First-principles data

* HfCp(NMe2)3 adsorbed on bare Cu(111), coverage 0.67 per nm², intact: r²SCAN+rVV10 shortest bond from adsorbate N to surface Cu 2.20 Å, largest change in Hf-N bond length on adsorption 0.082 Å, largest change in Hf-C bond length on adsorption 0.053 Å, largest change in C-N bond length on adsorption 0.020 Å
* dried amorphous SiO2, with strained, exposed Si and 1.4 free OH per nm², reaction SiHCl3 → SiHCl2* + Cl* (opening one of the surface's Si-O bonds), 1.45 nm² cell: optB88-vdW//r²SCAN+rVV10 (remark: r2SCAN+rVV10 missed its lab check on barriers; one patch of a glass that a learned potential made; the slab has a lower form) activation barrier (from the adsorbed state) 0.44 eV, transition-state energy (relative to the separated reactants) -0.29 eV
* bare, unpassivated (10-10) AlN, surface Al atom (bonded to 3 N, and to O of the adsorbate; 0.1 Å below the adsorbate-free surface's top heavy atom) beside intact adsorbed H2O2, coverage 1.08 per nm²: HSE06 ΔSCF on r²SCAN+rVV10 geometries (remark: its lab check passed, but had no case like this; its calibration, in a metal, may not carry over; at best metastable, as a reacted form is lower) core-level Al 2p3/2 binding energy (from the vacuum level of the adsorbate-free surface, calibrated to one measured line) 78.00 eV
* an isolated pair of neutral N and Bi atoms, lowest electronic state found, head-on collision, by centre-of-mass energy: scalar-relativistic MP2 (remark: not checked against measurements) distance of closest approach (at 1000 eV) 0.492 Å, distance of closest approach (at 3000 eV) 0.3273 Å
* underdense amorphous InGaZnO$_{4}$ of density 5.53 g/cm³, O atom (bonded to 1 In, 1 Ga and 1 Zn at 1.82 to 2.11 Å), defect-free, quenched sample 8: HSE06 on r²SCAN geometries (remark: such values missed their lab check; a learned potential made the glass) quadrupole coupling C_Q of ¹⁷O 5.93 MHz
* monoclinic HfO2, Tc incorporated on the Hf sublattice, total magnetization (μB): 2 for q = +1, 3 for q = 0: HISS (remark: the host also self-traps holes; such values missed their lab check) emission width at 0 K (hole capture at charge 0) 0.48 eV
* amorphous phase of In-Ga-Zn-O with 1:2:1 cation stoichiometry, O atom (neighbours Ga at 1.91 Å (which has 4 O), Ga at 1.94 Å (4 O), In at 2.27 Å (6 O), In at 2.32 Å (5 O); 3.5 Å from the defect) at an O vacancy (charge +1; the missing O was bonded to 1 In, 1 Ga and 1 Zn; nearest metals Ga at 1.9 Å, Zn at 2.0 Å, In at 2.6 Å, In at 3.1 Å and Ga at 3.4 Å): r²SCAN (remark: not checked against measurements; a learned potential made the glass; this form is never the stable one in HSE06) isotropic ¹⁷O hyperfine coupling -78.0 MHz, principal ¹⁷O hyperfine value (smallest in size) -68.0 MHz, principal ¹⁷O hyperfine value (middle in size) -68.0 MHz, principal ¹⁷O hyperfine value (largest in size) -98.0 MHz
* (110) surface of molybdenum with a 2×1 superstructure of oxygen in threefold hollows at half-monolayer coverage, Al atom (bonded to 3 Cl, and to O of the surface) of intact adsorbed AlCl3, coverage 0.89 per nm²: PBEsol ΔSCF on r²SCAN+rVV10 geometries (remark: not checked against measurements; at best metastable, as a reacted form is lower) core-level Al 2p3/2 binding-energy shift (relative to Al bonded to 3 Cl in gaseous AlCl3, after adding the adsorbate-free surface's work function) -2.43 eV
* polar o-phase (Pca21) ZrO$_{2}$ (111) film with 5 layers of metal ions and vacuum on both sides, polar axis c, with 4 × (O replaced by NH) on each face per 46 Å² cell: r²SCAN+rVV10 (remark: not checked against measurements) mean bond length of N bound to 4 cations (at the polarization's negative face) 2.14 Å, mean Bader charge of N bound to 4 cations (at the polarization's negative face) -1.67 e, mean bond length of NH2 bound to 2 cations (at the polarization's negative face) 2.32 Å, mean Bader charge of NH2 bound to 2 cations (at the polarization's negative face) -0.66 e, mean bond length of O bound to 3 cations (at the polarization's negative face) 2.17 Å, mean Bader charge of O bound to 3 cations (at the polarization's negative face) -1.34 e
* sinoite (Si$_{2}$N$_{2}$O), ($\mathrm{B_{Si}}$ + $\mathrm{Vac_{O}}$) complex, charge 0, spin 1/2, about C1 symmetry, nucleus: N with 3 Si at 1.72 to 1.73 Å, 1.73 Å from the atom with the most spin: HSE principal ¹⁴N hyperfine value (smallest in size) 18.9 MHz, principal ¹⁴N hyperfine value (middle in size) 19.2 MHz, principal ¹⁴N hyperfine value (largest in size) 29.5 MHz, core-polarization part of the isotropic ¹⁴N hyperfine coupling -2.98 MHz
* bare Ru(0001), reaction Ru(EtCp)2 → C14H17Ru* + H* (by C-H scission; Ru(EtCp)2 = bis(ethylcyclopentadienyl)ruthenium) at a full inhibitor layer of HCOOH (bound by HCOOH → CHO2* + ½ H2; 7.6 per nm²), less one molecule per cell,, 1.57 nm² cell, gas at 10 Pa: transition-state theory on r²SCAN+rVV10 (remark: not checked against measurements; an unconfirmed saddle; with estimated vibrations) Arrhenius activation energy of the reaction from the adsorbed state (250 °C) 1.16 eV, log10 of the prefactor of the reaction from the adsorbed state in s⁻¹ (250 °C) 12.8, log10 of the rate constant of the reaction from the adsorbed state in s⁻¹ (250 °C) 1.7, log10 of the reverse rate constant in s⁻¹ (250 °C) 11.9, log10 of the reaction probability per collision (250 °C) -9.1
* amorphous In-Ga oxide (In:Ga = 1:2), In atom (bonded to 6 O; 2.82 Å from the defect) at interstitial H (charge -1; as a hydroxyl; nearest metals In at 2.6 Å, In at 2.8 Å, Ga at 2.9 Å, Ga at 3.0 Å and Ga at 3.4 Å): LAK on r²SCAN geometries (remark: such values missed their lab check, which had only other elements; a learned potential made the glass; metals trap two of the electrons, and in HSE06 such forms are almost never as stable as charge +1) quadrupole coupling C_Q of ¹¹⁵In 165 MHz
* h-BN [P63/mmc], O on N's site, at the measured lattice, charge 0, spin 1/2, about Cs symmetry, nucleus: O with 3 B at 1.44 to 1.61 Å, part of the defect, 1.61 Å from the atom with the most spin: HSE principal ¹⁷O hyperfine value (smallest in size) -72.2 MHz, principal ¹⁷O hyperfine value (middle in size) -72.4 MHz, principal ¹⁷O hyperfine value (largest in size) -89.2 MHz, core-polarization part of the isotropic ¹⁷O hyperfine coupling 2.52 MHz
* bare, unpassivated (0001) surface of the α polymorph of Al$_{2}$O$_{3}$, O atom (bonded to 2 H, and to Al of the surface) of intact adsorbed H2O, coverage 0.73 per nm²: r²SCAN ΔSCF on r²SCAN+rVV10 geometries (remark: not checked against measurements) core-level O 1s binding-energy shift (relative to O bonded to 2 H in gaseous H2O) 1.14 eV, initial-state part of the O 1s shift (relative to O bonded to 2 H in gaseous H2O) 2.68 eV, final-state (screening) part of the O 1s shift (relative to O bonded to 2 H in gaseous H2O) -1.54 eV
* methyl-terminated OSG (SiCOH) with Me/Si = 1.0 (Si$_{22}$C$_{22}$O$_{33}$H$_{66}$ cell), reaction Si-O + H2 → Si-H + H-O of one molecule with one Si-O bond, lowest found in a search over such bonds: PBE0-D3(BJ) on r²SCAN+rVV10 geometries (remark: barely checked against measurements; the glass is a bond-switching model; probably about 0.2 eV too low, to judge by coupled cluster on molecules) transition-state energy (relative to the free gas and the empty glass) 2.39 eV
* TiSi2 [Fddd], free-standing 0.58 nm diameter [100] nanowire, with a the shortest axis and c the longest, 9 atoms per repeat, as Ti3Si6: RPBE on rescaled r²SCAN geometries (remark: not checked against measurements; partly reconstructed from the ideal cut) excess energy over the bulk crystal (0 K) 0.995 eV/atom, excess energy per nominal surface area (0 K) 1.62 J/m²
* amorphous Si$_{3}$N$_{4}$ with 4.3×10¹⁴ cm⁻² NH$_{2}$ and 4.3×10¹⁴ cm⁻² NH, inhibitor layer of pinacolborane (bound by HBpin + H* → BC6H12O2* + H2), 1.16 nm² cell: ωB97M-V//r²SCAN+rVV10 (remark: r2SCAN+rVV10 missed its lab check on layers' densities and losses; one patch of a glass that a learned potential made; the slab has a lower form) saturation coverage (until sites run out or further molecules gain over 0.5 eV less than the first) 2.6 molecules per nm²
* amorphous Ga-Zn oxide (Ga:Zn = 1:2), Ga atom (neighbours O at 1.83, 1.86, 1.86 and 1.90 Å; nearest metal Ga at 3.00 Å; 2.71 Å from the defect) at interstitial H (charge 0; as H on metal; nearest metals Zn at 1.7 Å, Ga at 1.9 Å, Ga at 2.7 Å, Zn at 2.9 Å and Ga at 2.9 Å): r²SCAN (remark: a learned potential made the glass; the structure isn't a minimum in HSE06; this method's Ga and In couplings were 30 to 70% too small in two measured radicals; the isotropic part lacks core polarization; this form is never the stable one in HSE06) isotropic ⁶⁹Ga hyperfine coupling -25.5 MHz, principal ⁶⁹Ga hyperfine value (smallest in size) -24.4 MHz, principal ⁶⁹Ga hyperfine value (middle in size) -25.8 MHz, principal ⁶⁹Ga hyperfine value (largest in size) -26.3 MHz
* Ir(MeCp) adsorbed on Ir(111) precovered with 5.0 O per nm², 1.61 nm² cell: rev-vdW-DF2 shortest bond from adsorbate Ir to surface Ir 2.55 Å, longest Ir-C bond length within the adsorbate 2.23 Å, longest C-C bond length within the adsorbate 1.49 Å
* clean c-TaN(100) with a distorted structure, surface Ta atom (bonded to 5 N, and to C of the adsorbate; 0.7 Å below the adsorbate-free surface's top heavy atom) beside reacted SiMe3(NHSiMe3) (split into C3H10NSi (on Ta) and C3H9Si (on Ta)), coverage 0.65 per nm²: RPBE ΔSCF on r²SCAN+rVV10 geometries (remark: its lab check passed, but had no case like this; the thin slab distorts; the surface is metastable, as it has a lower form; the slab is probably too thin, so it may be 0.4 eV off; other products may be lower) core-level Ta 4f7/2 binding-energy shift (relative to the substrate's own line) -0.12 eV
* 180° domain wall on (100) in ferroelectric orthorhombic Pca2_1 HfO$_{2}$ with Al substituted for Hf at the wall, with the tetragonal pattern kept and the polar layers in register, charge -1, defect at (0.5, 0, 0.5) of the non-polar parent's cell, one defect per 51 Å² of wall: PBEsol on r²SCAN+rVV10 geometries (remark: not checked against measurements; the wall slides freely from some places; the fixed cell favours places midway through a step; the wall is held partway through a step, so it depends on the defects' spacing; uncorrected for its images' field, which can attract the wall) binding energy to the wall (positive if they attract) 0.426 eV
* charge-compensated Y/Ge co-doped polar orthorhombic Hf$_{0.5}$Zr$_{0.5}$O$_{2}$ (Pca2_1) with Y on 6.25% and Ge on 3.12% of cation sites and vacancies on 1.56% of O sites, stress-free, one quasi-random Zr15Hf14Y2GeO63 cell, uniform polarization reversal with oxygen crossing the cation planes, through Pbcm: DFT-LDA (remark: the same calculation in r2SCAN+rVV10 missed its lab check; real films switch at far lower fields) intrinsic coercive field from the path's steepest slope (forward) 19.7 MV/cm, intrinsic coercive field from the path's steepest slope (backward) 18.7 MV/cm
* surface dissociation step AlHI* + * → AlI* + H* on Al/Rh-terminated RhAl(110): rev-vdW-DF2 (remark: this method puts whole depositions too far uphill; a bond is so stretched that an adsorbate may be little more than its pieces) reaction energy (each species adsorbed separately) -0.15 eV
* YIr3B2 [P6/mmm], r2SCAN structure: HSE06 + Boltzmann transport with a constant mean free path (remark: not checked against measurements) transverse orbital magnetoresistance Δρ/ρ (averaged over three axes, with field times mean free path at 100 T nm) 1.5 %, transverse orbital magnetoresistance Δρ/ρ (averaged over three axes, with field times mean free path at 1000 T nm) 51 %, longitudinal orbital magnetoresistance Δρ/ρ (averaged over three axes, with field times mean free path at 100 T nm) 0.58 %, longitudinal orbital magnetoresistance Δρ/ρ (averaged over three axes, with field times mean free path at 1000 T nm) 10 %